When Na2SrSnI6 (P21/m) is calculated with r2SCAN, the formation energy per atom is -1.31 eV/atom. We ran r²SCAN+U on KNaMnSi4O10 (P-1) and found that its K is 51 GPa, its modulus of rigidity (G) is 31 GPa and its elastic modulus (E) is 76 GPa. We ran r2SCAN on orthorhombic Mn2FeCo3Sb3 (Imm2) and found that its net magnetic moment μ is 1.11 μB/atom. We ran r²SCAN+rVV10 on trigonal La2TeBr2 (P-3m1) and found that its V/N is 34.2 Å^3/atom. We ran r2SCAN on NiAs-type BeTe (P63/mmc) and found that its formation energy per atom is 0.10 eV/atom. When SrCuSi3 (I4mm) is calculated with r2SCAN, the V/N is 17.9 Å^3/atom. When hexagonal KSiSb (P63mc) is calculated with r2SCAN, the calculated smallest direct band-gap energy Eg,dir is 1.09 eV. We ran r2SCAN on hexagonal TaFeSi (P-62m) and found that its V/N is 13.6 Å^3/atom. We ran r2SCAN on cubic AgCu6O8 (Fm-3m) and found that its formation energy per atom is -0.57 eV/atom. When monoclinic Sr(OH)2·2H2O (C2) is calculated with r²SCAN+rVV10, the formation energy per atom is -1.45 eV/atom. We ran r²SCAN+rVV10 on hexagonal NaMo3S6 (P6322) and found that its net magnetic moment μ is 0.00 μB/atom. When LaPdGe (I41md) is calculated with r2SCAN, the mass density is 7.60 g/cm³, the formation energy ΔEcp relative to the most competing phases is 7 meV atom⁻¹, the cohesive energy (E_coh) is 4.98 eV/atom and the DOS at EF is 0.55 per eV per atom. When Mn2VMoO6 (P1) is calculated with r²SCAN+U, the mass density is 5.38 g/cm³ and the formation energy ΔEcp relative to the most competing phases is 60 meV atom⁻¹. When orthorhombic potassium tetrafluorocuprate(II) (Cmce) is calculated with PBE, the maximum local moment m_max is 0.71 Bohr magnetons, the magnetic polarization J is 0.10 T and the min(E_non-FM) − EFM is 0.0 meV per magnetic atom. We ran r²SCAN+rVV10 on hexagonal K2ScTe2F (P63/mmc) and found that its mass density is 3.92 g/cm³ and its cohesive energy (E_coh) is 3.90 eV/atom. When monoclinic HgAuBr3 (Cc) is calculated with r²SCAN+rVV10, the V/N is 29.8 Å^3/atom.